Al3N2P [Imm2]
functional: GGA-PBE
bulk modulus B0: 139 GPa

ScAl3O6 [R3]
functional: MACE-MPA-0 (machine-learned potential)
bulk modulus B0: 159 GPa